## N4 Si3 in P6₃/m, no. 176, beta-Si₃N₄ lattice, one-dimensional strain perpendicular to the (0001) planes, laterally clamped
DFT (r2SCAN) results
Si-N bond length (most elongated bond of this type) under a tensile strain of 0%: 1.735 Å
Si-N bond length (most elongated bond of this type) under a tensile strain of 1.2%: 1.746 Å
Si-N bond length (most elongated bond of this type) under a tensile strain of 3%: 1.763 Å
Si-N bond length (most elongated bond of this type) under a tensile strain of 6%: 1.792 Å
Si-N bond length (most elongated bond of this type) under a tensile strain of 9%: 1.825 Å
Si-N bond length (most elongated bond of this type) under a tensile strain of 12%: 1.858 Å